First-principles data

[PBEsol] CsAcTeSe [R3m], +0.5% uniaxial strain along [11-20]: energy relative to the unstrained cell = 0.116 meV/atom, uniaxial stress, positive in tension = 0.183 GPa
[vdW-DF-cx] Ag5Cu [Pmmm]: volume = 16.1 Å³ per atom
[HSE06] Fe2As2O7 [C2/m] (remark: doubtful: it relaxed to a cell whose proportions differ from the given one's by over 8%): net moment = 0.73 μB per atom
[MACE-MPA-0+D3(BJ) (machine-learned potential)] BaCaO2 [P63/mmc]: shear modulus (Hill average) = 48.83 GPa, Young's modulus (Hill average) = 123.1 GPa, elastic constant C11 = 143.0 GPa, elastic constant C12 = 57.01 GPa, elastic constant C13 = 47.67 GPa, elastic constant C33 = 184.3 GPa